{"compound": "AlN(0001) with 75% F coverage relative to the top-layer Al sites", "system": "surface Al atom (bonded to 3 N, and to C of the adsorbate; 1.7 Å below the adsorbate-free surface's top heavy atom; one of 2 alike) beside intact adsorbed AlMe3, coverage 1.00 per nm²", "method": "r2SCAN ΔSCF on r2SCAN+rVV10 geometries", "remark": "its lab check passed, but had no case like this; the slab has an unscreened polarization field; a bond of the surface opens", "Al 2p3/2 XPS shift due to final-state effects, measured from the substrate's own peak [eV]": 0.08}